AlSbSe in P21/m by HSE06+D3 => avg. NN distance at the Sb site (3 neighbors) 2.765 Å